hexagonal lanthanum(III) oxide (P-3m1), Hf–Sr defect pair (Hf_La–Sr_La), +1 charge state, S = 1/2, symmetry close to C1; PBEsol on HSE06 geometries (remark: a lower, rearranged state exists); net spin on all the Hf atoms -0.01 electrons; net spin on all the La atoms 0.00 electrons; net spin on all the O atoms 1.01 electrons; net spin on all the Sr atoms 0.00 electrons